Calculated properties

compound  symmetry  case  method  remark  result  experiment
Pt₂B  Pnnm  -  r²SCAN+SOC  -  electronic DOS in a window of about ±0.4 eV centered on the Fermi energy 0.315 states/eV per atom  -
magnesia  P6₃mc  at the lattice parameters of ZnO  HSE06  -  calculated band-gap energy 5.3 eV  unstrained MgO (rock-salt, Fm-3m): band gap 7.8 eV (approximate)
CaAl₂TiO₆  R3  -  PBEsol  doubtful  harmonic average of the effective mass of holes over crystal directions 2.041 m₀  -
Sr₂ScSbO₆  C2/m  -  r2SCAN  doubtful  harmonic average of the effective mass of holes over crystal directions 1.942 m₀  -
NaCeS₂  R3̄m  -  LDA  -  magnetization M 0.2 μB/atom  -
Hf₂ZrAlC₄  Pmmm  -  PBEsol  without LO-TO splitting  highest-frequency Γ mode without LO–TO splitting 689 1/cm  -
LaYRhGe  Amm2  -  PBEsol  -  electronic DOS in a window of about ±0.2 eV centered on the Fermi energy 0.733 states/eV per atom; Fermi-surface average of v_F 2.979 10⁵ m/s; VRH shear modulus G 32.57 GPa; modulus of elasticity (Hill average) 86.44 GPa; polarization-averaged intraband plasma energy 2.878 eV; (ρλ)_avg over directions 18.87 10⁻¹⁶ Ω m²  -
Ge₅Si₂C  Cmm2  -  PBEsol  without LO-TO splitting  highest-frequency Γ mode without LO–TO splitting 585 1/cm  -
LiYNiSi  F-43m  -  AM05  -  calculated band-gap energy 0.7 eV  -
Mg₃Zn₃GeO₈  C2/m  -  optB88-vdW  doubtful: it includes the strain energy of another functional's geometry  formation energy per atom -2.2 eV per atom  -
Ca₂LaNbO₆  R3  -2% (0001) biaxial strain  r2SCAN  -  lowest zone-centre optic mode frequency (negative when imaginary) 131.9 1/cm; average ε_∞ 4.151; mean long-wavelength refractive index 2.037; birefringence Δn (n_e − n_o) -0.031  -
La2YInN  P4/mmm  -  LDA  -  electronic DOS in a window of about ±0.4 eV centered on the Fermi energy 0.513 states/eV per atom  -
Hf₃SnC  Pm3̄m  -  r2SCAN  -  calculated band-gap energy 0.0 eV  -
BaSr₂In₃Sn₃H₃  R3  -  HSE06  -  calculated band-gap energy 0.8 eV  -
SrGe₂Cl₆  C2/m  -  rVV10  -  formation energy per atom -1.6 eV per atom  -
MgGaTlSe₂Te₂  C2  [001]–[010] shear strain: +4.5%  LDA  -  calculated minimum direct energy gap 0.515 eV  -